DFT results

* ordered W₀.₇₅Mo₀.₂₅ (P2/m, #10): r2SCAN mean Bader charge (W) -0.05 e, mean Bader charge (Mo) 0.16 e